| Formula | Space group | Functional | Remark | E_f [eV per atom] |
|---|---|---|---|---|
| Sn4Ag3Au2Ni3 | P2/m, No. 10 | PW91 | doubtful: it includes the strain energy of another functional's geometry | -0.03 |